Computed values

monoclinic ZrTi₂Se₆ [C2/m, #12] was studied in vdW-DF-cx (remark: doubtful: it includes the strain energy of another functional's geometry), where its E_form equals -1.26 eV/atom. Within HSE, MgHg3SeTe3 [P3m1] is found to have an E_form of -0.45 eV/atom. trigonal Zr₃NbIn₂C₂ [P3m1, #156] was studied in WC (remark: doubtful: it includes the strain energy of another functional's geometry), where its E_form equals -0.74 eV/atom. Within HSE, Li2CaMgI6 [R3] is found to have an E_form of -1.46 eV/atom. trigonal MoSn₂S₅Se [P3m1, #156] was studied in vdW-DF3-opt2, where its E_form equals -0.50 eV/atom. rhombohedral Lu₃YO₆ [R3̄, #148] was studied in SevenNet-0 (machine-learned potential), where its E_form equals -3.64 eV/atom. Within PET-OMat-S (machine-learned potential), tetragonal Ba₂LiAg₃In₄ [P4̄m2, #115] is found to have an E_form of -0.30 eV/atom. cubic MgCr₅S₈ [F4̄3m, #216] was studied in MACE-MPA-0 (machine-learned potential), where its E_form equals -0.76 eV/atom. Within SOGGA, monoclinic ordered In₀.₅Ga₀.₅Bi [C2/m, #12] (remark: doubtful: it includes the strain energy of another functional's geometry) is found to have an E_form of 0.05 eV/atom. rhombohedral Zr₂AuGa₃ [R3̄m, #166] was studied in GGA-PBEsol, where its E_form equals -0.59 eV/atom. Within GGA-PBEsol, monoclinic Ta₂Mo₅ [C2/m, #12] is found to have an E_form of -0.14 eV/atom. Within TM, orthorhombic InGa₂Al₂P₅ [C222₁, #20] (remark: doubtful: it includes the strain energy of another functional's geometry) is found to have an E_form of -0.38 eV/atom. orthorhombic Mg₂HgS₂Te [Cmc2₁, #36] was studied in GGA-PBEsol, where its E_form equals -0.88 eV/atom. LiCd2GaS4 [I-42m] was studied in WC (remark: doubtful: it includes the strain energy of another functional's geometry), where its E_form equals -0.83 eV/atom. Within PET-MAD-S 1.6 (machine-learned potential), rhombohedral CaPb₂ [R3̄m, #166] is found to have an E_form of -0.43 eV/atom. orthorhombic palladium monogermanide was studied in HSE, where its E_form equals -0.57 eV/atom. Within r²SCAN, monoclinic Pb₆SSe₂Te₃ [C2/m, #12] is found to have an E_form of -0.58 eV/atom. Within HSE06+D3(BJ), Ti3S2Te4 [P3m1] (remark: doubtful: it includes the strain energy of another functional's geometry) is found to have an E_form of -1.04 eV/atom. orthorhombic Sn₅C₄O [Immm, #71] was studied in r²SCAN, where its E_form equals 0.76 eV/atom. wurtzite InSb [P63mc] was studied in MS-PBEl, where its E_form equals -0.11 eV/atom. In the lab, InSb (F-43m) shows a formation enthalpy of -30.5 kJ/mol, or -0.158 eV/atom (298.15 K). Within mBEEF, Sn2Ge3SSe4 [R3m] (remark: doubtful: it includes the strain energy of another functional's geometry) is found to have an E_form of -0.17 eV/atom. Within r²SCAN, rhombohedral Pd₂Ag₃ [R3̄m, #166] is found to have an E_form of -0.07 eV/atom. Within HSE, tetragonal LaIrAl₆ [P4/mmm, #123] (remark: doubtful: it includes the strain energy of another functional's geometry) is found to have an E_form of -0.66 eV/atom. Within r²SCAN, Pb3SiSe [Imma] is found to have an E_form of 0.11 eV/atom.